NaAg2BiBr3Cl3 (P1) was studied in TM (remark: doubtful: it includes the strain energy of another functional's geometry), where its NaAg₂BiBr₆–NaAg₂BiCl₆ mixing energy (R3 endmembers as reference) equals 3.857 meV/atom.